Task: estimate the DFT-r2SCAN result for Mg₄TiN₄ (space group Cmcm, No. 63) (temperature: 900, carriers: holes, doping: 19).
Answer: thermoelectric power factor (PF) anisotropy ratio, best/worst axis, with hole doping optimized for the best axis (AMSET, T = 900 K) 2.8, peak p-type ZT at 900 K with an assumed lattice thermal conductivity 0.50, hole deformation potential Ξh 3.6 eV, ε∞ used in AMSET 5.2, DC dielectric constant specified in the AMSET settings 11.8 and effective phonon energy for polar optical scattering 81 meV